Computed values

With PBEsol, we obtain for the band of the O-H stretch of weakly hydrogen-bonded OH bonded to Si (one mode per cell) at the reacting site after the step O-H* + O-MoOCl3* → (O)2MoOCl2* + HCl (earlier: MoOCl4 binds at O-H and loses Cl as HCl) on OH-terminated amorphous SiO2 (4.1 OH nm⁻²) (computational cell 1.5 nm² in area) (remark: one small patch, and a learned potential made the glass; another conformer than in r2SCAN+rVV10; the product may have lower forms) an average length of the bonds undergoing the stretching vibration of 0.993 Å.